DFT results

Compound, Case, Method, Remark, ⁶⁷Zn quadrupole coupling constant (C_Q) [MHz]
amorphous Ga-Zn oxide (Ga:Zn = 1:1), "Zn atom (bonded to 4 O; 2.42 Å from the defect) at interstitial H (charge +1; as a hydroxyl; nearest metals Zn at 2.2 Å, Ga at 2.3 Å, Zn at 2.4 Å, Zn at 2.6 Å and Ga at 2.6 Å)", HSE06 on r2SCAN geometries, such values missed their lab check; a learned potential made the glass, 18.0